First-principles data

compound	symmetry	case	theory	result
antifluorite magnesium stannide	Fm-3m, #225	(110) facet, 9.5 Å thin film	PET-OMAD-S (machine-learned potential)	surface energy 0.65 J/m2
bismuth chromite	R32, #155	neutral Bi vacancy, 30-atom host supercell	GGA-PBE	mean outward shift of the defect site's first shell of neighbours 0.097 Å; largest shift of a host atom 1.309 Å
Li2Na5AgO4	C2/m	-	MACE-MPA-0 (machine-learned potential)	volume 14.9 Å³/atom
WMo3S8	Cm, #8	-	PBE+D3(BJ)	calculated smallest direct gap 1.552 eV